Crystal  Case  Theory  Remark  on-site spring constant k_min of oxygen in the most compliant direction [eV/Å²]  Middle eigenvalue of the on-site force-constant matrix of O [eV/Å²]  Maximum principal value of the onsite force-constant tensor Φ_ii of the oxygen atom [eV/Å²]
beta-trisilicon tetranitride  oxygen substitutional on nitrogen, N site at Wyckoff position 2c (3-fold axis), q = -1  DFT-PBEsol  its small supercell probably lowers the symmetry  6.4  15.3  45.5